DFT results

* GeSSe, nanosheet, lattice fixed to that of SnSSe: TPSS electron affinity χ 5.9 eV
* CoCl2, sheet, +1.2% biaxial strain in its plane: r2SCAN electron affinity χ 5.4 eV
* gallium(II) telluride, nanosheet: HSEsol electron affinity χ 3.6 eV
* aluminum monoselenide, nanosheet, uniaxial Δa/a_0 = +0.75%, with a the shortest lattice vector: r2SCAN electron affinity χ 3.4 eV
* tin monoselenide, nanosheet, both in-plane lattice constants changed by +2%: r2SCAN (remark: doubtful: it relaxed to a cell whose proportions differ from the given one's by over 8%) electron affinity χ 3.2 eV
* yttrium oxychloride, nanosheet, lattice fixed to that of BiOCl: PBEsol electron affinity χ 2.5 eV
* Pt2SnS2Te3Se, nanosheet: PBEsol (remark: doubtful) electron affinity χ 4.2 eV
* HfZrSe4, sheet, +2.4% uniaxial strain in its plane, at right angles to a shortest lattice vector: PBE electron affinity χ 5.1 eV
* ordered Hf0.5Zr0.5S2, nanosheet, uniaxial Δa/a_0 = +1.6%, with a the shortest lattice vector: PBEsol electron affinity χ 5.3 eV
* tungsten disulphide, nanosheet: PBE electron affinity χ 3.9 eV
* MoSeTe, sheet: HSEsol (remark: doubtful: the step to a band edge, which was taken from another method's bands, may not hold here) electron affinity χ 4.0 eV
* stannous oxide, nanosheet, lattice fixed to that of PbO: PBEsol electron affinity χ 2.9 eV